reaction 13/5 Ti5Si3(s) + SiH4(g) → 11/5 Ti5Si4(s) + 2 TiH2(s); rev-vdW-DF2 (remark: not checked against measurements); electronic reaction energy -3.05 eV; reaction free energy with each gas at 1 bar (200 °C) -1.99 eV; reaction free energy with each gas at 1 bar (300 °C) -1.78 eV; reaction free energy with each gas at 1 bar (400 °C) -1.58 eV
the reaction Ti(N(CH3)2)3Cp(g) + 2 SiH3Cl(g) → TiSi(s) + 3 CH3NCH2(g) + SiCl2(g) + 5/2 C2H4(g) + 2 H2(g); RPBE//rev-vdW-DF2 (remark: this method missed its lab check, putting depositions too far uphill); electronic reaction energy 3.99 eV; reaction free energy with each gas at 1 bar (200 °C) -0.33 eV; reaction free energy with each gas at 1 bar (300 °C) -1.15 eV; reaction free energy with each gas at 1 bar (400 °C) -1.98 eV
the reaction Co(iPr-dad)2(g) + Si2Cl6(g) + H2(g) → CoSi2(s) + 6 C2H4(g) + 4 HCN(g) + 6 HCl(g), iPr-dad: 1,4-diisopropyl-1,4-diazabutadiene; rev-vdW-DF2 (remark: this method missed its lab check, putting depositions too far uphill); electronic reaction energy 13.90 eV; reaction free energy with each gas at 1 bar (200 °C) 2.86 eV; reaction free energy with each gas at 1 bar (300 °C) 0.83 eV; reaction free energy with each gas at 1 bar (400 °C) -1.19 eV
reaction MoBr4(g) + 4 SiH3Cl(g) → MoSi2(s) + SiBr4(g) + SiCl4(g) + 6 H2(g); RPBE//rev-vdW-DF2 (remark: this method missed its lab check, putting depositions too far uphill); electronic reaction energy -3.01 eV; reaction free energy with each gas at 1 bar (200 °C) -4.10 eV; reaction free energy with each gas at 1 bar (300 °C) -4.29 eV; reaction free energy with each gas at 1 bar (400 °C) -4.49 eV
reaction Ti(CH3)Cl3(g) + 7/2 SiH3CH3(g) → TiSi2(s) + 3/2 SiCl2(g) + 3 H2(g) + 9/2 CH4(g); RPBE//rev-vdW-DF2 (remark: this method missed its lab check, putting depositions too far uphill); electronic reaction energy 0.00 eV; reaction free energy with each gas at 1 bar (200 °C) -2.16 eV; reaction free energy with each gas at 1 bar (300 °C) -2.62 eV; reaction free energy with each gas at 1 bar (400 °C) -3.08 eV
reaction Ni(EtCp)2(g) + 14 H2O2(g) → Ni(s) + 14 CO2(g) + 23 H2(g); RPBE//rev-vdW-DF2 (remark: this method missed its lab check, putting depositions too far uphill); electronic reaction energy -37.62 eV; reaction free energy with each gas at 1 bar (200 °C) -54.13 eV; reaction free energy with each gas at 1 bar (300 °C) -56.66 eV; reaction free energy with each gas at 1 bar (400 °C) -59.22 eV
reaction Ir(CH2CHCH2)(CO)3(g) + 3 (CH3)2NNH2(g) → Ir(s) + 3 CH3NCH2(g) + 3 HCN(g) + 3 CO(g) + 11/2 H2(g); rev-vdW-DF2 (remark: this method missed its lab check, putting depositions too far uphill); electronic reaction energy 7.33 eV; reaction free energy with each gas at 1 bar (200 °C) -1.45 eV; reaction free energy with each gas at 1 bar (300 °C) -2.92 eV; reaction free energy with each gas at 1 bar (400 °C) -4.41 eV
reaction 3 MoBr4(g) + 13 SiCl4(g) + 8 H2(g) → Mo3Si(s) + 12 SiBrCl3(g) + 16 HCl(g); r²SCAN+rVV10//rev-vdW-DF2 (remark: this method missed its lab check, putting depositions too far uphill); electronic reaction energy 6.13 eV; reaction free energy with each gas at 1 bar (200 °C) 2.87 eV; reaction free energy with each gas at 1 bar (300 °C) 2.18 eV; reaction free energy with each gas at 1 bar (400 °C) 1.49 eV
reaction Ni(EtCp)2(g) + 2 SiH3N(CH3)2(g) → NiSi2(s) + 2 cyclo[C(CHCH3)CHCHCHCH](g) + 2 HN(CH3)2(g) + 3 H2(g); rev-vdW-DF2 (remark: this method missed its lab check, putting depositions too far uphill); electronic reaction energy 0.54 eV; reaction free energy with each gas at 1 bar (200 °C) -2.11 eV; reaction free energy with each gas at 1 bar (300 °C) -2.60 eV; reaction free energy with each gas at 1 bar (400 °C) -3.11 eV
reaction 1/2 [ScCl3]2(g) + 5/6 Si3H8(g) → ScSi(s) + 3/2 SiCl2(g) + 10/3 H2(g); rev-vdW-DF2 (remark: this method missed its lab check, putting depositions too far uphill); electronic reaction energy 2.95 eV; reaction free energy with each gas at 1 bar (200 °C) 0.89 eV; reaction free energy with each gas at 1 bar (300 °C) 0.51 eV; reaction free energy with each gas at 1 bar (400 °C) 0.13 eV
the reaction Ta(CH3)3Cl2(g) + (CH3)2NNH2(g) → TaN(s) + HCN(g) + H2(g) + 4 CH3(g) + 2 HCl(g); optB88-vdW//rev-vdW-DF2 (remark: this method missed its lab check, putting depositions too far uphill); electronic reaction energy 6.86 eV; reaction free energy with each gas at 1 bar (200 °C) 2.03 eV; reaction free energy with each gas at 1 bar (300 °C) 1.21 eV; reaction free energy with each gas at 1 bar (400 °C) 0.39 eV
reaction Ni(dmap)2(g) + 3 SiH2I2(g) → NiSi(s) + 2 SiI3OCH(CH2N(CH3)2)(CH3)(g) + 3 H2(g), dmap: 1-dimethylamino-2-propoxide; optB88-vdW//rev-vdW-DF2 (remark: this method missed its lab check, putting depositions too far uphill); electronic reaction energy -3.58 eV; reaction free energy with each gas at 1 bar (200 °C) -3.98 eV; reaction free energy with each gas at 1 bar (300 °C) -4.05 eV; reaction free energy with each gas at 1 bar (400 °C) -4.13 eV
reaction 3 Ni(s) + SiH(CH3)3(g) → Ni3Si(s) + 1/2 C(s) + 5/2 CH4(g); optB88-vdW//rev-vdW-DF2 (remark: not checked against measurements); electronic reaction energy -1.93 eV; reaction free energy with each gas at 1 bar (200 °C) -2.68 eV; reaction free energy with each gas at 1 bar (300 °C) -2.83 eV; reaction free energy with each gas at 1 bar (400 °C) -2.99 eV
reaction 3 Pt(s) + AlH3(N(CH3)3)(g) → Pt3Al(s) + 1/2 N2(g) + 3 CH4(g); optB88-vdW//rev-vdW-DF2 (remark: this method missed its lab check, putting depositions too far uphill); electronic reaction energy -4.43 eV; reaction free energy with each gas at 1 bar (200 °C) -6.04 eV; reaction free energy with each gas at 1 bar (300 °C) -6.37 eV; reaction free energy with each gas at 1 bar (400 °C) -6.70 eV
reaction Rh(MeCp)(chd)(g) + 5/4 chd(g) → Rh(s) + 13/4 C6H6(g) + 11/4 H2(g), chd: 1,3-cyclohexadiene; rev-vdW-DF2 (remark: this method missed its lab check, putting depositions too far uphill); electronic reaction energy -0.59 eV; reaction free energy with each gas at 1 bar (200 °C) -3.38 eV; reaction free energy with each gas at 1 bar (300 °C) -3.84 eV; reaction free energy with each gas at 1 bar (400 °C) -4.31 eV
the reaction Mo(CH2CHCH2)Cp(CO)2(g) + 21/2 O2(g) → Mo(s) + 8 CO2(g) + 2 CO(g) + 5 H2O(g); r²SCAN+rVV10//rev-vdW-DF2 (remark: this method missed its lab check, putting depositions too far uphill); electronic reaction energy -41.53 eV; reaction free energy with each gas at 1 bar (200 °C) -43.54 eV; reaction free energy with each gas at 1 bar (300 °C) -43.99 eV; reaction free energy with each gas at 1 bar (400 °C) -44.45 eV
the reaction WF6(g) + 3/2 CH3OH(g) → W(s) + 3/2 CO(g) + 6 HF(g); optB88-vdW//rev-vdW-DF2 (remark: this method missed its lab check, putting depositions too far uphill); electronic reaction energy 5.46 eV; reaction free energy with each gas at 1 bar (200 °C) 1.81 eV; reaction free energy with each gas at 1 bar (300 °C) 1.12 eV; reaction free energy with each gas at 1 bar (400 °C) 0.42 eV
the reaction Pt(MeCp)(CH3)3(g) + 4 chd(g) → Pt(s) + MeCpH(g) + 4 C6H6(g) + 2 H2(g) + 3 CH4(g), MeCpH: 1-methylcyclopentadiene, chd: 1,3-cyclohexadiene; r²SCAN+rVV10//rev-vdW-DF2 (remark: this method missed its lab check, putting depositions too far uphill); electronic reaction energy -4.00 eV; reaction free energy with each gas at 1 bar (200 °C) -7.35 eV; reaction free energy with each gas at 1 bar (300 °C) -7.93 eV; reaction free energy with each gas at 1 bar (400 °C) -8.51 eV
the reaction 2 NiCp2(g) + 3 Al(C2H5)3(g) → Ni2Al3(s) + 4 CpH(g) + 9 C2H4(g) + 5/2 H2(g); optB88-vdW//rev-vdW-DF2 (remark: this method missed its lab check, putting depositions too far uphill); electronic reaction energy 3.17 eV; reaction free energy with each gas at 1 bar (200 °C) -4.33 eV; reaction free energy with each gas at 1 bar (300 °C) -5.69 eV; reaction free energy with each gas at 1 bar (400 °C) -7.03 eV
reaction 9 Cu(dmap)2(g) + 18 [Al(CH3)2Cl]2(g) → Cu9Al4(s) + 18 Al(dmap)Cl2(g) + 14 Al(CH3)3(g) + 30 CH3(g), dmap: 1-dimethylamino-2-propoxide; RPBE//rev-vdW-DF2 (remark: this method missed its lab check, putting depositions too far uphill); electronic reaction energy 25.72 eV; reaction free energy with each gas at 1 bar (200 °C) -2.40 eV; reaction free energy with each gas at 1 bar (300 °C) -7.56 eV; reaction free energy with each gas at 1 bar (400 °C) -12.66 eV
net deposition reaction 5Ti(C6H6)2(g) + 9SiH2Cl2(g) = Ti5Si3(s) + 10C6H6(g) + 6SiHCl3(g) + 6H2(g); optB88-vdW//rev-vdW-DF2 (remark: this method missed its lab check, putting depositions too far uphill); electronic reaction energy -6.25 eV; reaction free energy with each gas at 1 bar (200 °C) -10.70 eV; reaction free energy with each gas at 1 bar (300 °C) -11.59 eV; reaction free energy with each gas at 1 bar (400 °C) -12.49 eV
reaction Zr(CH3)2Cp2(g) + 3 SiH2I2(g) → ZrSi2(s) + CpH(g) + SiI4(g) + 7/2 C2H4(g) + 2 HI(g); optB88-vdW//rev-vdW-DF2 (remark: this method missed its lab check, putting depositions too far uphill); electronic reaction energy 2.60 eV; reaction free energy with each gas at 1 bar (200 °C) 0.44 eV; reaction free energy with each gas at 1 bar (300 °C) -0.02 eV; reaction free energy with each gas at 1 bar (400 °C) -0.47 eV
reaction Ru(tmm)(CO)3(g) + HCHO(g) → Ru(s) + CH3CCH(g) + 1/2 C2H2(g) + 4 CO(g) + 3/2 H2(g), tmm: trimethylenemethane; rev-vdW-DF2 (remark: this method missed its lab check, putting depositions too far uphill); electronic reaction energy 5.48 eV; reaction free energy with each gas at 1 bar (200 °C) 1.43 eV; reaction free energy with each gas at 1 bar (300 °C) 0.70 eV; reaction free energy with each gas at 1 bar (400 °C) -0.03 eV
reaction Co(Me-amd)2(g) + 7/4 BH3(g) → Co(s) + 7/4 BH2N(C(CH3)(NCH3))(CH3)(g) + 1/4 N2(g) + CH4(g), Me-amd: N,N'-dimethylacetamidinate; optB88-vdW//rev-vdW-DF2 (remark: this method missed its lab check, putting depositions too far uphill); electronic reaction energy -4.58 eV; reaction free energy with each gas at 1 bar (200 °C) -4.38 eV; reaction free energy with each gas at 1 bar (300 °C) -4.37 eV; reaction free energy with each gas at 1 bar (400 °C) -4.36 eV
reaction 2 MoH2Cp2(g) + 15/16 (CH3)2NNH2(g) → Mo2N(s) + 67/16 CpH(g) + 15/16 CH4(g) + 7/8 NH3(g); rev-vdW-DF2 (remark: this method missed its lab check, putting depositions too far uphill); electronic reaction energy -1.93 eV; reaction free energy with each gas at 1 bar (200 °C) -4.37 eV; reaction free energy with each gas at 1 bar (300 °C) -4.88 eV; reaction free energy with each gas at 1 bar (400 °C) -5.38 eV
the reaction Cu(hfac)(vtms)(g) + 7/6 [AlH(CH3)2]3(g) → CuAl2(s) + Al(hfac)(CH3)2(g) + 1/2 Al(CH3)3(g) + vtms(g) + 7/2 CH4(g), hfac: hexafluoroacetylacetonate, vtms: vinyltrimethylsilane, SiC5H12; RPBE//rev-vdW-DF2 (remark: this method missed its lab check, putting depositions too far uphill); electronic reaction energy -3.68 eV; reaction free energy with each gas at 1 bar (200 °C) -5.79 eV; reaction free energy with each gas at 1 bar (300 °C) -6.24 eV; reaction free energy with each gas at 1 bar (400 °C) -6.69 eV
reaction 5 Mo(C6H6)2(g) + Si3H8(g) → Mo5Si3(s) + 10 C6H6(g) + 4 H2(g); RPBE//rev-vdW-DF2 (remark: this method missed its lab check, putting depositions too far uphill); electronic reaction energy -12.44 eV; reaction free energy with each gas at 1 bar (200 °C) -17.71 eV; reaction free energy with each gas at 1 bar (300 °C) -18.78 eV; reaction free energy with each gas at 1 bar (400 °C) -19.84 eV
reaction Ti(CH3CH(CH3)O)4(g) → Ti(s) + 3 CH3C(CH3)O(g) + CH3CH2CH3(g) + H2O(g); RPBE//rev-vdW-DF2 (remark: this method missed its lab check, putting depositions too far uphill); electronic reaction energy 4.38 eV; reaction free energy with each gas at 1 bar (200 °C) 0.86 eV; reaction free energy with each gas at 1 bar (300 °C) 0.20 eV; reaction free energy with each gas at 1 bar (400 °C) -0.46 eV
reaction 4 W(s) + Zn(C2H5)2(g) → 4 WC(s) + Zn(s) + 5 H2(g); rev-vdW-DF2 (remark: this method missed its lab check, putting depositions too far uphill); electronic reaction energy -1.54 eV; reaction free energy with each gas at 1 bar (200 °C) -4.38 eV; reaction free energy with each gas at 1 bar (300 °C) -4.76 eV; reaction free energy with each gas at 1 bar (400 °C) -5.14 eV
reaction Hf(CH3)2Cp2(g) + 2 SiH2I2(g) → HfSi(s) + 2 CpH(g) + SiI4(g) + 1/2 C2H4(g) + H2(g) + CH4(g); r²SCAN+rVV10//rev-vdW-DF2 (remark: this method missed its lab check, putting depositions too far uphill); electronic reaction energy 0.74 eV; reaction free energy with each gas at 1 bar (200 °C) -0.65 eV; reaction free energy with each gas at 1 bar (300 °C) -0.94 eV; reaction free energy with each gas at 1 bar (400 °C) -1.23 eV
reaction 2 Ni(CH2CHCH2)Cp(g) + 2 SiH3Cl(g) → Ni2Si(s) + 2 CpH(g) + 2 CH3CHCH2(g) + SiCl2(g) + H2(g); RPBE//rev-vdW-DF2 (remark: this method missed its lab check, putting depositions too far uphill); electronic reaction energy -2.46 eV; reaction free energy with each gas at 1 bar (200 °C) -3.77 eV; reaction free energy with each gas at 1 bar (300 °C) -4.08 eV; reaction free energy with each gas at 1 bar (400 °C) -4.38 eV
reaction MoI4(g) + N2H4(g) → MoN(s) + 1/2 H2(g) + 2 I2(g) + NH3(g); r²SCAN+rVV10//rev-vdW-DF2 (remark: this method missed its lab check, putting depositions too far uphill); electronic reaction energy -0.68 eV; reaction free energy with each gas at 1 bar (200 °C) -1.57 eV; reaction free energy with each gas at 1 bar (300 °C) -1.71 eV; reaction free energy with each gas at 1 bar (400 °C) -1.85 eV